an isolated Ca⁰–Cu⁰ atom pair (head-on impact, CM-frame energies, lowest electronic state obtained) was studied in scalar-relativistic r2SCAN (remark: not checked against measurements), where its r_min(E = 1000 eV) equals 0.512 Å and its r_min(E = 3000 eV) equals 0.3436 Å.
Within HISS, a Ga dangling bond (backed by three N) with added F near the interface of SiO2 on the polar faces of GaN (0.6 Å deep in GaN, interface 1, Ga-face (0001) GaN/SiO2) (remark: one site in one model; the site was built around H, so may be tight; a lower structure may be missing; not checked against measurements) is found to have a passivation reaction energy relative to F2 molecules, with the Fermi level at GaN midgap (negative if exothermic) of -3.44 eV and a passivation reaction energy (negative if exothermic) from HF, releasing 1/2 H2 (Fermi level at mid-gap of GaN) of -0.40 eV.
wurtzite-type AlN with scandium substituted on 41.7% of the cation sites ((0001) film, +3% biaxial strain, one Al28Sc20N48 SQS) was studied in r2SCAN+rVV10 (remark: this method missed its lab check; functionals disagree widely), where its piezoelectric coupling coefficient kt^2 equals 51.3 %.
Within PBEsol, the migration of a lattice Hf atom into a neighboring V_Hf site in AlHf (space group No. 63) (jump distance 3.28 Å, fractional displacement (0.5, 0.17, 0.5)) (remark: not checked against measurements) is found to have an energy barrier Eb of 1.61 eV.
Within scalar-relativistic r2SCAN, an isolated N⁰–Pd⁰ atom pair (lowest-energy state found, μ > 0 for Pd(δ+) polarity) is found to have a dipole moment at a separation of 0.15 Å of -0.20 D, a dipole moment at a separation of 0.2 Å of 0.38 D, a dipole moment at a separation of 0.25 Å of 0.65 D, a dipole moment at a separation of 0.3 Å of 0.69 D, a dipole moment at a separation of 0.35 Å of 0.40 D and a dipole moment at a separation of 0.4 Å of -0.13 D.
Within r2SCAN+rVV10, a vacuum-separated HfO2 (011) slab containing 10 cation planes and constructed from the non-centrosymmetric orthorhombic structure (space group Pca2_1) (without surface passivation, polar axis along [001]) (remark: not checked against measurements; it may have no barrier to the lower form; only metastable; the k-mesh can miss a band edge) is found to have an ionization potential of the positively poled surface of 3.39 eV, an ionization potential (IP) of the negative polar face of 6.32 eV, a χ (P⁺ surface) of 1.74 eV, an EA (negative polar face) of 4.67 eV and a calculated energy gap (counting any surface states) of 1.65 eV.
The reaction O-H* + Hf(NMe2)4 → O-Hf(NMe2)3* + HNMe2 (Hf(NMe2)4 = tetrakis(dimethylamido)hafnium) at a full inhibitor layer of pyridine (bound by pyridine + H* → C5H6N*; 1.4 per nm²), less one molecule per cell, on amorphous TiO2 with 4.1 OH per nm² (1.46 nm² cell, gas at 10 Pa) was studied in transition-state theory on optB88-vdW//r2SCAN+rVV10 (remark: not checked against measurements; from a constrained structure, not a true saddle; one patch of a glass that a learned potential made; with estimated vibrations), where its Arrhenius Ea of the reaction from the adsorbed state at 250 °C equals 0.06 eV, its log10(k/s⁻¹) from the adsorbed state at 250 °C equals 12.5, its log10(k_rev/s⁻¹) at 250 °C equals 3.1 and its log10 of the probability of reaction per gas-surface collision at 250 °C equals 0.0.
the elementary step c-(CH(O)CHCHCHCHCH)* → C6H6* + O* over Mo(321) was studied in harmonic transition-state theory on r2SCAN+rVV10//rev-vdW-DF2 (remark: the same calculation in rev-vdW-DF2 missed its lab check on barriers), where its log10 kf(200 °C) in s⁻¹ equals 11.1, its log10 kf(300 °C) in s⁻¹ equals 11.6, its log10 kf(400 °C) in s⁻¹ equals 11.9 and its lg(k_rev/s⁻¹) at 300 °C, site-normalised, unit coverages equals -3.9.
Within HSE06, a pair made of an O self-interstitial and antisite Ga on the Zn sublattice (O_{i}–Ga_{Zn}) in IGZO (InGaZnO4) (space group No. 10) (Ga and Zn ordered in rows, charge 0, spin 1/2, about C1 symmetry, nucleus: O with 2 Ga at 1.82 to 1.88 Å and 1 Zn at 2.05 Å, 2.42 Å from the atom with the most spin) (remark: this charge is never the stable one) is found to have a smallest-magnitude principal value of the ¹⁷O hyperfine tensor of -17.7 MHz, a ¹⁷O principal hyperfine coupling constant (middle by magnitude) of -17.7 MHz, a ¹⁷O HFC principal value Aii (greatest in magnitude) of -34.9 MHz and a core-polarization contribution to the ¹⁷O isotropic hyperfine coupling constant of 4.31 MHz.
Within r2SCAN-D4/SMD//B3LYP-D4, the aqueous cleavage of the Si-H bond of SiH(SiH3)2-H (a cluster model of silicon) by OH⁻ (2 further explicit waters, etchant at 1 mol/L, associative path) (remark: this method missed its lab check) is found to have a relative Gibbs energy of the pre-reactive complex (25 °C, separated reactants as zero) of 29.6 kJ mol⁻¹, a Gibbs free energy of the first transition state (Si-O bond formation) relative to the separated reactants at 25 °C of 38.1 kJ mol⁻¹, a G(first intermediate, adduct) − G(separated reactants) at 25 °C of 23.6 kJ mol⁻¹, a Gibbs energy of the 2nd intermediate with respect to the infinitely separated reactants at 25 °C (bond ruptured, new group attached to the centre) of 38.3 kJ mol⁻¹ and a Gibbs free energy of the product complex relative to the separated reactants at 25 °C of -65.7 kJ mol⁻¹.
An N atom (in C4H12N2Sn; bonded to 2 C and Sn) of the adsorbed product of the step O-H* + O-Sn(NMe2)3* → (O)2Sn(NMe2)2* + HNMe2 (earlier: Sn(NMe2)4 binds at O-H and loses NMe2 as HNMe2) on non-crystalline SiO2 carrying 4.1 OH per nm² of surface (surface coverage 0.69 nm⁻²) was studied in PBEsol ΔSCF on r2SCAN+rVV10 geometries (remark: its lab check passed, but had no case like this; one small patch, and a learned potential made the glass; the surface is metastable, as it has a lower form; the product may have lower forms), where its N 1s core-electron binding energy (CEBE) from the adsorbate-free substrate's vacuum level on a scale anchored to one measured line equals 404.45 eV.
A free-standing (11-20) slab, 0.44 nm thick, of tungsten carbide (WC) (space group No. 187) (3 atomic layers thick, [1-100] transport direction, T = 300 K) was studied in RPBE on rescaled r2SCAN geometries (remark: not checked against measurements; functionals differ widely on its moments), where its conductance per unit width in the ballistic limit (Fermi energy shifted by -0.2 eV) equals 4.44 G₀/nm, its conductance per unit width in the ballistic limit (Fermi energy shifted by -0.1 eV) equals 4.16 G₀/nm, its conductance per unit width in the ballistic limit (Fermi energy shifted by +0.1 eV) equals 3.09 G₀/nm and its conductance per unit width in the ballistic limit (Fermi energy shifted by +0.2 eV) equals 2.84 G₀/nm.